KHTe (Pbca); a calculation of effective masses (r²SCAN on HSE06+D3's structure, without spin-orbit coupling); electron effective mass for density of states calculations 1.27 m0; hole density-of-states effective mass 1.49 m0; direction-averaged hole mass 1.43 m0; smallest vertical gap to the next band up among states near the conduction band edge 0.00 eV; smallest principal value of the conduction-band effective mass tensor 0.58 m0; maximum directional electron effective mass 2.37 m0
thortveitite-type In2Si2O7; a calculation of effective masses (r²SCAN on HSE06's structure, without spin-orbit coupling); electron effective mass for density of states calculations 0.38 m0; hole density-of-states effective mass 15.29 m0; direction-averaged hole mass 5.79 m0; smallest vertical gap to the next band up among states near the conduction band edge 3.42 eV; smallest principal value of the conduction-band effective mass tensor 0.37 m0; maximum directional electron effective mass 0.43 m0
orthorhombic Ti3SnO8 (Immm, #71); a calculation of effective masses (r²SCAN on HSE06's structure, without spin-orbit coupling); electron effective mass for density of states calculations 1.42 m0; hole density-of-states effective mass 2.01 m0; direction-averaged hole mass 1.94 m0; smallest vertical gap to the next band up among states near the conduction band edge 0.14 eV; smallest principal value of the conduction-band effective mass tensor 0.73 m0; maximum directional electron effective mass 5.73 m0
orthorhombic Hf(CN2)2 (Pbcn, #60); r²SCAN; electron effective mass for density of states calculations 1.22 m0; hole density-of-states effective mass 1.71 m0; smallest vertical gap to the next band up among states near the conduction band edge 0.14 eV; smallest principal value of the conduction-band effective mass tensor 0.60 m0; maximum directional electron effective mass 2.45 m0; splitting between the spin-up and spin-down conduction band minima 0.00 eV
trigonal ZrSnSi2Se6 (P312, #149); r²SCAN+rVV10, without spin-orbit coupling, at 300 K; electron effective mass for density of states calculations 4.60 m0; hole density-of-states effective mass 3.73 m0
Zn3Se2Cl2 (P-4m2); a calculation of effective masses (r²SCAN on HSE06's structure, without spin-orbit coupling); electron effective mass for density of states calculations 0.24 m0; hole density-of-states effective mass 4.48 m0; direction-averaged hole mass 0.91 m0; smallest vertical gap to the next band up among states near the conduction band edge 1.16 eV; smallest principal value of the conduction-band effective mass tensor 0.23 m0; maximum directional electron effective mass 0.28 m0
triclinic K4TeO5 (P-1, #2); r²SCAN; electron effective mass for density of states calculations 0.50 m0; hole density-of-states effective mass 8.41 m0; smallest vertical gap to the next band up among states near the conduction band edge 1.63 eV; smallest principal value of the conduction-band effective mass tensor 0.46 m0; maximum directional electron effective mass 0.57 m0; splitting between the spin-up and spin-down conduction band minima 0.00 eV
trigonal Hf3TeSe5 (P31m, #157); r²SCAN+rVV10, without spin-orbit coupling, at 300 K; electron effective mass for density of states calculations 1.74 m0; hole density-of-states effective mass 0.92 m0
MgZnSi2As4 (I-4); r²SCAN; electron effective mass for density of states calculations 0.43 m0; hole density-of-states effective mass 0.43 m0; smallest vertical gap to the next band up among states near the conduction band edge 0.12 eV; smallest principal value of the conduction-band effective mass tensor 0.31 m0; maximum directional electron effective mass 0.63 m0; splitting between the spin-up and spin-down conduction band minima 0.00 eV
tetragonal Li4TeO5 (I4/m, #87); r²SCAN; electron effective mass for density of states calculations 0.72 m0; hole density-of-states effective mass 13.28 m0; smallest principal value of the conduction-band effective mass tensor 0.65 m0; maximum directional electron effective mass 0.79 m0; splitting between the spin-up and spin-down conduction band minima 0.00 eV; smallest energy separation to the next band among states near the valence band maximum 0.03 eV
fluorite-type PbF2; r²SCAN; electron effective mass for density of states calculations 2.40 m0; hole density-of-states effective mass 20.54 m0; smallest vertical gap to the next band up among states near the conduction band edge 3.20 eV; smallest principal value of the conduction-band effective mass tensor 0.75 m0; maximum directional electron effective mass 0.75 m0; splitting between the spin-up and spin-down conduction band minima 0.00 eV
monoclinic SrAl2GeO6 (P21/c, #14); r²SCAN; electron effective mass for density of states calculations 0.42 m0; hole density-of-states effective mass 8.42 m0; smallest vertical gap to the next band up among states near the conduction band edge 1.64 eV; smallest principal value of the conduction-band effective mass tensor 0.40 m0; maximum directional electron effective mass 0.45 m0; splitting between the spin-up and spin-down conduction band minima 0.00 eV
NdCrSe3 (Pnma); r²SCAN; electron effective mass for density of states calculations 0.49 m0; hole density-of-states effective mass 0.64 m0; smallest vertical gap to the next band up among states near the conduction band edge 0.35 eV; smallest principal value of the conduction-band effective mass tensor 0.34 m0; maximum directional electron effective mass 0.80 m0; splitting between the spin-up and spin-down conduction band minima 0.00 eV
Cd2AsBr (Pmc21); r²SCAN+rVV10; electron effective mass for density of states calculations 0.13 m0; hole density-of-states effective mass 2.51 m0; smallest vertical gap to the next band up among states near the conduction band edge 1.14 eV; smallest principal value of the conduction-band effective mass tensor 0.11 m0; maximum directional electron effective mass 0.17 m0; splitting between the spin-up and spin-down conduction band minima 0.00 eV
Y2Zr2O7 pyrochlore; r²SCAN, without spin-orbit coupling, at 300 K; electron effective mass for density of states calculations 0.78 m0; hole density-of-states effective mass 6.20 m0
orthorhombic Ag5Ta3F20 (Cmm2, #35); a calculation of effective masses (r²SCAN on HSE06's structure, without spin-orbit coupling); electron effective mass for density of states calculations 1.05 m0; hole density-of-states effective mass 4.59 m0; direction-averaged hole mass 3.05 m0; smallest vertical gap to the next band up among states near the conduction band edge 0.22 eV; smallest principal value of the conduction-band effective mass tensor 0.69 m0; maximum directional electron effective mass 8.48 m0